Simulation summary

LaPt2GePb [Pmm2] by PET-MAD-S 1.6 (machine-learned potential) -> formation energy per atom -0.8 eV atom⁻¹
ordered In0.75Ga0.25N [P3m1] by DFT-PBE (remark: doubtful: it includes the strain energy of another functional's geometry) -> formation energy per atom 0.0 eV atom⁻¹
Sn2SbS2Br3 [Cmc2_1] by DFT-PBE (remark: doubtful: it includes the strain energy of another functional's geometry) -> formation energy per atom -0.6 eV atom⁻¹
ordered Ba0.5Sr0.5HfO3 [Fm-3m] by DFT-PBE (remark: doubtful: it includes the strain energy of another functional's geometry) -> formation energy per atom -3.4 eV atom⁻¹